First-principles data

With r²SCAN with spin-orbit coupling, we obtain for CaPb3Te4 (Pm-3m, #221) (temperature: 300, doping: 20) an inertial (conductivity) effective mass at 300 K with 10²⁰ electrons/cm³ of 0.17 mₑ, a maximum n-type power factor at 300 K (τ = 10 fs) of 2.8 μW/(cm K²), a peak thermoelectric power factor (PF) for electrons along the most favorable axis at 300 K with a constant relaxation time of 10 fs of 2.8 μW/(cm K²), a conductivity effective mass at a hole concentration of 10²⁰ cm⁻³ and 300 K of 0.30 mₑ, a maximum p-type power factor at 300 K (τ = 10 fs) of 36.5 μW/(cm K²) and a peak thermoelectric power factor (PF) for holes along the most favourable axis at 300 K with a constant relaxation time of 10 fs of 36.5 μW/(cm K²).